Computed values

At the DFT-HSE06 level, BaIn2Te4 [Cccm] shows a theoretical band gap Eg of 1.8 eV.
At the DFT-r2SCAN level, the (210) face of Sc2AlSi2 [P4/mbm, tetragonal] shows a surface energy of 1.4 J/m^2.
According to a fit to the RPA's screening (on r2SCAN's bands), ZnIn2GeN4 [I-4, tetragonal] has an inverse screening length of 1.36 Å⁻¹.
At the DFT-r2SCAN level, ScGaN2 [P3m1, trigonal] shows a calculated density of 5.06 g cm⁻³ and a cohesive energy of the solid of 5.34 eV atom⁻¹.
At the r2SCAN0 level, Ba7Ca16HgBr48 [P3] shows a magnetization M of 0.0 μB per atom.
At the r2SCAN+rVV10 level, Cs2LiScAs2 [P-4m2] shows a magnetization M of 0.0 μB per atom.
According to DFT-r2SCAN, the (001) face of YPd5Tl2 [I4/mmm, tetragonal] has a surface energy of 0.2 J/m^2.
According to DFT-r2SCAN, Ru4Al3Ge [Pmmm] has a calculated density of 8.72 g cm⁻³, an energy relative to the most stable decomposition products of 1 meV atom⁻¹, a cohesive energy of the solid of 5.61 eV atom⁻¹ and an electronic DOS g(EF) of 0.67 per eV per atom.
At the DFT-r2SCAN level, Hf2N2IBr [P21/m, monoclinic] shows a magnetization M of 0.0 μB per atom.
At the DFT-r2SCAN level, Y4NiTe3 [P2/c, monoclinic] shows a calculated density of 5.84 g cm⁻³, an energy relative to the most stable decomposition products of 47 meV atom⁻¹, a cohesive energy of the solid of 4.76 eV atom⁻¹ and an electronic DOS g(EF) of 0.24 per eV per atom.
At the DFT-r2SCAN level, double perovskite Ba2CaIrO6 shows a shear modulus of 66 GPa and a Young's modulus E of 168 GPa.
According to DFT-r2SCAN, LiFeIr3Al [Amm2, orthorhombic] has a formation enthalpy of -0.5 eV atom⁻¹.
According to r2SCAN+U, La7Ni8AuO16(O2)8 [P1, triclinic] has a maximum local magnetic moment of 0.97 Bohr magnetons, a Js of 0.00 T and an E(lowest non-FM order) − E(FM) of -5 meV per magnetic atom.
At the DFT-r2SCAN level, the (11-20) face of MgPt2Al2 [P-3m1, trigonal] shows a surface energy of 1.3 J/m^2.
At the DFT-r2SCAN level, the (11-20) face of CeZr6Sn16TcO48 [P-31m, trigonal] shows a surface energy of 1.4 J/m^2.
At the G0W0 from r2SCAN (with r2SCAN's spin-orbit coupling added) level, Ba3SnTe5 [I4/mcm] shows a theoretical lowest direct energy gap at the G0W0 level including spin–orbit interaction of 0.89 eV and a theoretical direct QP gap minus fundamental QP gap (G_0W_0, SOC included) of 0.00 eV.
At the DFT-r2SCAN level, Sc2Zr7N10 [R-3m, rhombohedral] shows a calculated density of 6.25 g cm⁻³, a cohesive energy of the solid of 6.91 eV atom⁻¹ and an electronic DOS g(EF) of 0.198 per eV per atom.
At the r2SCAN+rVV10 level, NiW5Mo2S14 [P1, triclinic] shows an incompressibility of 80 GPa.
According to DFT-r2SCAN, the (001) face of Ba2La2FeCrTi2O12 [Pm, monoclinic] has a surface energy of 1.2 J/m^2.
According to r2SCAN+rVV10, HfW2O8 [P-31c] has a magnetization M of 0.0 μB per atom.
According to DFT-r2SCAN, NiHfS2 [P21/m, monoclinic] has a volume per atom of 17 Å³/atom.
At the DFT-r2SCAN level, TiMo2B2 [P4/mbm, tetragonal] shows a magnetization M of 0.0 μB per atom.
According to DFT-r2SCAN, Y2ScNi [Pnma, orthorhombic] has a shear modulus of 21 GPa and a Young's modulus E of 55 GPa.
According to DFT-r2SCAN, Li3Ti3Mo4Si4N16 [P3m1, trigonal] has a formation enthalpy of -1.1 eV atom⁻¹.
At the r2SCAN+rVV10 level, Ir2Sb2TeS [P21] shows a volume per atom of 20 Å³/atom.
At the the RPA on the rivals' mixture (on r2SCAN's orbitals) level, Mg2HfO4 [P4122] shows an energy above the mixture of competing phases (RPA) of 44 meV atom⁻¹.
According to RPBE, the (11-21) face of Pd3Pt3SnSi2 [P-6, hexagonal] (remark: on the PtSi side of (11−21), nearest to Pt and Si) has a RPBE activation energy for CO2 dissociation from the gas phase of 0.83 eV and a RPBE dissociative adsorption energy of CO2 (adjacent fragments) of 0.19 eV.
At the DFT-r2SCAN level, LaPt3Be2 [Cmmm, orthorhombic] shows a volume per atom of 16 Å³/atom.
At the r2SCAN+rVV10 level, cubic Laves phase LaRu2 shows a formation enthalpy of -0.1 eV atom⁻¹.
According to DFT-r2SCAN, Pb4PtIr3O13 [R3m, rhombohedral] has a shear modulus of 81 GPa and a Young's modulus E of 210 GPa.
According to r2SCANh, CaBe8N6 [P-6, hexagonal] has a volume per atom of 8 Å³/atom.
According to r2SCAN+rVV10, Hf5Pt2Cu3In3Sn2 [C2, monoclinic] has an incompressibility of 131 GPa.